First-principles data

wurtzite GaN with zirconium substituted on 6.25% of cation sites and a compensating cation-vacancy concentration of 2.08% of cation sites, stress-free, one quasi-random Ga44Zr3N48 cell
functional: r²SCAN
remark: not checked against measurements
ε11^S (static, ⊥ c): 10.23
static dielectric constant parallel to c at constant strain, ε∥^S: 11.65

Yb-substituted Pbca ZrO2 (antipolar orthorhombic), Yb/(all cations) = 12.5%, compensating O vacancy site fraction = 3.12%, stress-free, one quasi-random Zr28Yb4O62 cell
functional: HSE06 on r2SCAN+rVV10 geometries
remark: not checked against measurements
ΔE vs. Pca2_1: -7.1 meV per formula unit

an O vacancy holding two H in amorphous InGaZnO4, mean over sites
functional: DD-PBE0
remark: a learned potential made the glass; not checked against measurements
metal-to-oxygen transfer barrier for one of two metal-bound H (lowest single hop, giving M–H and OH, charge state 0): 1.39 eV
lowest single-jump barrier, M–H → M′–H, charge 0: 0.78 eV

a-HfO2 (6.7 OH/nm²), reaction MoO2Cl2 → MoO2Cl* + Cl* at a full inhibitor layer of butanethiol (bound by BuSH + OH* → C4H9S* + H2O; 3.3 per nm²), less one molecule per cell,, 1.19 nm² cell, gas at 10 Pa
functional: transition-state theory on rev-vdW-DF2//r2SCAN+rVV10
remark: not checked against measurements; from a constrained structure, not a true saddle; one patch of a glass that a learned potential made; with estimated vibrations
log k (base 10, k in s⁻¹) for the surface reaction from the adsorbed state at 400 °C: 11.7

O3 adsorbed on chlorinated rutile TiO2(110), with 2.6 terminal Cl and 2.6 bridging Cl per nm², coverage 0.87 per nm², intact
functional: r2SCAN+rVV10
net atoms-in-molecules (Bader) charge on the adsorbate: -0.10 e
ΔE_vac on adsorption: -0.24 eV

tetragonal zirconium trialuminide [I4/mmm, no. 139], 0.2 at.% excess Al, D023 structure
functional: RPBE + dilute-defect thermodynamics
remark: the same calculation in r2SCAN missed its lab check on diffusion in compounds; a lower path may exist
total effective activation energy Q for diffusion perpendicular to the c axis by the Al antisite/vacancy defect pair at 300 °C, sum of formation and migration terms: 3.05 eV
effective activation energy for divacancy-mediated diffusion in the basal plane at 300 °C (formation + migration): 3.83 eV

wurtzite AlN with germanium substituted on 12.5% of cation sites and a compensating cation-vacancy concentration of 4.17% of cation sites, stress-free, one quasi-random Al40Ge6N48 cell, uniform polarization reversal through the layered hexagonal structure
functional: PBEsol
remark: not checked against measurements
ferroelectric switching barrier: 193.1 meV per formula unit
energy of the switched state relative to the initial state, with the dopant sites unchanged: 9.0 meV per formula unit
switched charge density along c divided by two (Ps): 133.8 μC/cm²

the reaction Ni(iPr-dad)2(g) + 2 SiH3N(CH3)2(g) → NiSi2(s) + iPr-dad(g) + CH3CHCH2(g) + 5/3 CH2CCH2(g) + 4 HCN(g) + 26/3 H2(g), iPr-dad: 1,4-diisopropyl-1,4-diazabutadiene
functional: ωB97M-V with measured sublimation enthalpies and rev-vdW-DF2's formation energy of the solid
remark: this method missed its lab check
ΔHr at 298 K: 9.07 eV

polar orthorhombic ZrO2 (space group Pca2₁), (001) film at +3% biaxial strain, uniform polarization reversal with the polar and spacer layers swapping roles
functional: r²SCAN
remark: not checked against measurements
ferroelectric switching barrier: 3.6 meV per formula unit
switched charge density along c divided by two (Ps): 36.8 μC/cm²

the reactant complex of the gas-phase ligand exchange PtF6 + AlH(CH3)2 → PtHF5 + Al(CH3)2F, triplet
functional: ωB97X-D3(BJ)
aluminum–fluorine distance for the bond that the reaction forms: 1.83 angstrom
aluminum-fluorine bond order from Mayer analysis for the bond that the reaction forms: 0.68

Ti at the Σ5 (210)[001] symmetric tilt grain boundary in fcc Rh, one solute atom per 0.81 nm²
functional: PBEsol
remark: the same calculation in r2SCAN missed its lab check
solute binding energy at the most stable site relative to a substitutional site in bulk Rh, negative if bound: -0.08 eV

a-SiO2 (4.1 OH/nm²), reaction O-[C3H9Si]* + Ru(dmpd)2 → O-Ru(dmpd)* + [C3H9Si]dmpd (Ru(dmpd)2 = bis(2,4-dimethylpentadienyl)ruthenium) at a full inhibitor layer of (dimethylamino)trimethylsilane (bound by SiMe3(NMe2) + H* → SiC3H9* + C2H7N; 2.8 per nm²), 1.45 nm² cell
functional: r2SCAN+rVV10
remark: not checked against measurements; from a constrained structure, not a true saddle; one patch of a glass that a learned potential made; the slab has a lower form
energy of the transition state with respect to the separated reactants: 4.08 eV
barrier height measured from the adsorbed state: 4.68 eV

3C-SiC (F-43m) containing 3.0×10²¹ cm⁻³ of substitutional P_Si (6.25% of the Si sublattice), periodic array of neutral dopants, at the undoped r2SCAN lattice, site symmetry -43m
functional: r²SCAN
remark: not checked against measurements
average bond length around P: 1.826 angstrom
magnitude of the P off-centring from the lattice site: 0.00 angstrom
mean nearest-neighbour distance at the substitution site in the pristine host: 1.887 angstrom

wurtzite Al0.67Sc0.33N with Y on 8.33% of the cation sites, (0001) film at -1% biaxial strain, one quasi-random Al28Sc16Y4N48 cell
functional: LDA
remark: not checked against measurements
longitudinal sound velocity v33^D: 8.23 km s⁻¹

SiHN(CH3)2(ads) → N(CH3)2(ads) + SiH(ads) on δ-Ni2Si(100) with Ni termination, axes b < a < c
functional: harmonic transition-state theory on rev-vdW-DF2
remark: this method missed its lab check on barriers
log10(kf/s⁻¹) at 200 °C: 1.3
log10(kf/s⁻¹) at 300 °C: 3.3
log10(kf/s⁻¹) at 400 °C: 4.7
log10 of the reverse reaction rate per site in s⁻¹ at unit coverages and 300 °C: 7.1

O-terminated TiN(111) with 1 ML O on the sites of the next N layer and H on 1/3 of the O atoms, ethanol adsorbed, 0.93 nm² cell
functional: transition-state theory on optB88-vdW//r2SCAN+rVV10
remark: not checked against measurements
Arrhenius activation energy of molecular desorption at 250 °C: 0.74 eV
log10[k_des,mol (s⁻¹)] at 150 °C: 7.9
log10[k_des,mol (s⁻¹)] at 250 °C: 9.6
log10[k_des,mol (s⁻¹)] at 350 °C: 10.7
log10[k_des,mol (s⁻¹)] at 450 °C: 11.5

In-Zn-O in the amorphous phase (In:Zn at. ratio 1:5), O atom (bonded to 4 Zn; 2.95 Å from the defect) at an O vacancy holding one H (charge +1; as H on metal; the missing O was bonded to 1 In and 3 Zn; nearest metals Zn at 1.9 Å, Zn at 2.0 Å, In at 2.4 Å, Zn at 2.8 Å and Zn at 3.1 Å)
functional: LAK on r2SCAN geometries
remark: such values missed their lab check; a learned potential made the glass
C_Q(¹⁷O): 1.97 MHz

ethylenediamine-mediated hydrolysis of the Si–O linkage in the SiO2 model compound Si(OH)2F-OSi(OH)3 under aqueous conditions, 3 further explicit waters, etchant at 1 mol/L, associative path
functional: ωB97M-V/SMD//B3LYP-D4
remark: this method missed its lab check
ΔG‡ at 25 °C (maximum rise in G from the reactants or any prior minimum): 37.4 kJ/mol
base-10 logarithm of the per-bond Eyring rate in s⁻¹ at 25 °C and an etchant concentration of 1 mol L⁻¹: 6.2
log_10 of the second-order transition-state theory rate constant per bond in M⁻¹ s⁻¹ (25 °C, dilute limit): 9.1

a-SiC:H (42 at.% H, Si40C44H60), one H2O molecule, at one cell's bottleneck, in a ring of 9 Si and 9 C atoms, centred 1.56 Å from the nearest atom of the undisturbed glass, closest contact H to H 1.46 Å
functional: transition-state theory on r2SCAN+rVV10
remark: not checked against measurements; the glass is a bond-switching model; a lower path may be missing; uncertain by an order of magnitude or more; a real film may be far more permeable
log10(P in mol/m/s/Pa) for the given cell, dilute-gas regime, 200 °C: -27.7
log10(P in mol/m/s/Pa) for the given cell, dilute-gas regime, 400 °C: -24.1

amorphous multicomponent oxide with In, Ga and Zn cations in a mole ratio of 4:2:3, O atom (bonded to 1 In, 1 Ga and 2 Zn; 3.91 Å from the defect) at interstitial H (charge +1; as a hydroxyl; nearest metals Zn at 2.4 Å, In at 2.4 Å, In at 2.7 Å, In at 2.8 Å and In at 3.0 Å)
functional: r²SCAN
remark: such values missed their lab check; a learned potential made the glass
C_Q(¹⁷O): -2.76 MHz
quadrupolar asymmetry: 0.39

single Zn adatom on clean GaN(10-10)
functional: r2SCAN+rVV10
remark: this method missed its lab check on metal adatoms
E_ads (vs. isolated atom, negative = bound): -1.203 eV

F-43m SiGe containing 7.3×10²⁰ cm⁻³ of Sn_Ge defects (3.12% of Ge sites), ordered alloy, periodic array of neutral dopants, at the undoped r2SCAN lattice, no spin-orbit coupling
functional: LAK on r2SCAN geometries
remark: not checked against measurements
impurity potential seen by electrons 0.04 eV from EC at a crystal momentum transfer of 0.57 Å⁻¹ (rms matrix element × V_cell): 11 eV Å³

clean molybdenum (110) surface, ordered monolayer of the amine C12H27N (R-NH2 → RNH2*, R = dodecyl), 4.77 molecules per nm², 1 per cell
functional: rev-vdW-DF2
remark: this kind of calculation missed its lab check; such changes were mostly too negative
work-function modification Δϕ due to the coating: -2.70 eV

diamond-cubic germanium [Fd-3m, no. 227], Ta_i migration, path: the lowest for long-range travel, charge +2
functional: PBEsol
remark: the same calculation in r2SCAN missed its lab check
minimum eigenvalue of ΔPij = Pij(saddle) − ⟨Pij(ground state)⟩, averaged over orientations, P being the elastic dipole tensor (positive for expansion): 5.3 eV
ΔP2 (ΔP1 ≤ ΔP2 ≤ ΔP3), principal values of the saddle-point elastic dipole minus the orientation-averaged ground-state dipole, positive = expansive: 5.3 eV
max. principal value of the migration dipole tensor, transition state minus orientational average of the ground state (> 0 for expansion): 9.2 eV

process CFBr2I(g) + e⁻ → CFBr2(g) + I⁺(g) + 2e⁻
functional: r2SCAN-D4//ωB97X-D3(BJ)
thermodynamic energy threshold E_thr at 0 K: 12.08 eV

a-Ta2O5 (4.7 OH/nm²), reaction O-H* + MoCl5 → O-MoCl4* + HCl at a full inhibitor layer of acetylacetone (enol) (bound by Hacac + OH* → C5H7O2* + H2O; 3.1 per nm²), 1.27 nm² cell
functional: r2SCAN+rVV10
remark: one patch of a glass that a learned potential made; the slab has a lower form
dTS(H–Cl), reacting atoms: 1.47 angstrom
dTS(Mo–O), reacting atoms: 1.90 angstrom
dTS(O–H), reacting atoms: 1.32 angstrom
dTS(Mo–Cl), reacting atoms: 2.61 angstrom

Al(N(CH3)2)2Br* → Al(N(CH3)2)2* + Br* on the Al/Sc-terminated Al3Sc(111) surface
functional: rev-vdW-DF2
remark: this method missed its lab check
barrier height from the adsorbed reactant to the transition state: 0.27 eV
ETS relative to the gas-phase reactant: -1.88 eV

aqueous conversion of [Te(OH)3(H2O)2]⁺ (distorted square pyramidal, singlet) to [Te(OH)3(H2O)]⁺ (seesaw, singlet), balanced by liquid water
functional: ωB97M-V/SMD//B3LYP-D4 with no outer waters
remark: not checked against measurements
standard Gibbs energy change (ΔG°, 25 °C): -1.9 kJ/mol

electron-induced heterolysis Ta(SiCl3)Cl4 → TaCl4⁺ + SiCl3⁻ in the gas phase
functional: PBE0-D3(BJ)//ωB97X-D3(BJ)
remark: not checked against measurements
thermodynamic energy threshold E_thr at 0 K: 6.28 eV

amorphous phosphosilicate with a 1:8 phosphorus-to-silicon atom ratio (represented by Si32P4O74), reaction Si-O + H2O → Si-OH + H-O of one molecule with one Si-O bond, at one 1.63 Å bond picked for a low transition state, with the attacked Si bonded to 4 O, and the leaving O to 2 Si at an angle of 126° to the bond, in the product
functional: r2SCAN+rVV10
remark: the glass is a bond-switching model
Bader charge on the attacked Si atom: 3.26 e
Bader charge on the leaving O atom: -1.48 e
net atomic charge of the molecule's O from Bader analysis: -1.48 e
net Bader charge on the transferring H: 0.67 e

Lu,Ta-codoped polar orthorhombic HfO2 (Pca2₁) with 6.25% Lu and 6.25% Ta on the cation sites, stress-free, one quasi-random Hf28Lu2Ta2O64 cell
functional: r2SCAN+rVV10
remark: not checked against measurements
⟨ε∞⟩: 4.77

corundum (aluminium oxide), C_i, charge 0, C1 symmetry, local vibrational mode: the 2nd highest of 2, an asymmetric Al-C-Al stretch
functional: r²SCAN
remark: its lab check passed, but had no case like this
harmonic wavenumber: 967 cm^-1
vibrational frequency in the harmonic approximation with the defect's C labelled as ¹³C rather than ¹²C: 941 cm^-1